{"compound": "amorphous SiO2 surface bearing 4.1 OH groups per nm²", "system": "reaction [C8H17O3P]H* + RuO4 → [C8H17O3P]ORuO2(OH)* at a full inhibitor layer of octylphosphonic acid (bound by OctPO3H2 + OH* → PC8H18O3* + H2O; 4.1 per nm²), less one molecule per cell,, 1.45 nm² cell", "method": "HSE06-D3(BJ)//r2SCAN+rVV10", "remark": "not checked against measurements; an unconfirmed saddle; one patch of a glass that a learned potential made; the reference layer relaxed to a lower form; the slab has a lower form", "transition-state energy relative to the separated reactants [eV]": 0.71, "ΔE‡ (from the adsorbed state) [eV]": 1.28}
{"compound": "amorphous Al2O3 surface bearing 7.2 OH groups per nm²", "system": "reaction O-[C4H12NSi]* + AlMe2(OiPr) → O-AlMe(OiPr)* + [C4H12NSi]Me (AlMe2(OiPr) = isopropoxodimethylaluminium) at a full inhibitor layer of bis(dimethylamino)dimethylsilane (bound by SiMe2(NMe2)2 + H* → SiC4H12N* + C2H7N; 1.8 per nm²), less one molecule per cell,, 1.11 nm² cell", "method": "rev-vdW-DF2//r2SCAN+rVV10", "remark": "not checked against measurements; from a constrained structure, not a true saddle; one patch of a glass that a learned potential made; other bonds change too; the slab has a lower form", "transition-state energy relative to the separated reactants [eV]": -0.46, "ΔE‡ (from the adsorbed state) [eV]": 1.75}
{"compound": "clean W(110)", "system": "reaction MoCl5 → MoCl4* + Cl* at a full inhibitor layer of 1,3-diisopropylimidazol-2-ylidene (bound by IiPr → C9H15N2* + ½ H2; 1.3 per nm²), less one molecule per cell,, 1.48 nm² cell", "method": "r2SCAN+rVV10", "remark": "not checked against measurements; from a constrained structure, not a true saddle", "transition-state energy relative to the separated reactants [eV]": -6.86, "inhibitor-induced shift in transition-state energy (inhibited minus uninhibited surface, each at its best site) [eV]": -0.10}
{"compound": "clean Ru(0001)", "system": "reaction [C4H10O3P]* + MoCl5 → Cl* + [C4H10O3P]MoCl4* at a full inhibitor layer of butylphosphonic acid (bound by BuPO3H2 → PC4H10O3* + ½ H2; 5.7 per nm²), less one molecule per cell,, 1.57 nm² cell", "method": "rev-vdW-DF2//r2SCAN+rVV10", "remark": "not checked against measurements; includes a rearrangement of the surface; the reference layer relaxed to a lower form; the top may be a constrained point on the way into the layer", "transition-state energy relative to the separated reactants [eV]": -0.36}
{"compound": "amorphous HfO2 with 6.7 OH per nm²", "system": "reaction O-[C3H9Si]* + Hf(MeCp)2Me(OMe) → O-Hf(MeCp)2(OMe)* + [C3H9Si]Me (Hf(MeCp)2Me(OMe) = methoxo(methyl)bis(methylcyclopentadienyl)hafnium) at a full inhibitor layer of (dimethylamino)trimethylsilane (bound by SiMe3(NMe2) + H* → SiC3H9* + C2H7N; 2.5 per nm²), less one molecule per cell,, 1.19 nm² cell", "method": "ωB97M-V//r2SCAN+rVV10", "remark": "not checked against measurements; an unconfirmed saddle; one patch of a glass that a learned potential made", "transition-state energy relative to the separated reactants [eV]": 1.74, "ΔE‡ (from the adsorbed state) [eV]": 3.09}
{"compound": "non-crystalline Si3N4 with 4.3 surface NH2 and 4.3 surface NH per square nanometer", "system": "reaction [C4H7O2]* + Hf(NMe2)4 → NMe2* + [C4H7O2]Hf(NMe2)3 (Hf(NMe2)4 = tetrakis(dimethylamido)hafnium) at a full inhibitor layer of butanoic acid (bound by nPrCOOH + NH2* → C4H7O2* + NH3; 4.3 per nm²), 1.16 nm² cell", "method": "r2SCAN+rVV10", "remark": "not checked against measurements; from a constrained structure, not a true saddle; its edge-sharing tetrahedra may be unusually reactive; one patch of a glass that a learned potential made; the slab has a lower form", "transition-state energy relative to the separated reactants [eV]": 3.95, "ΔE‡ (from the adsorbed state) [eV]": 4.69}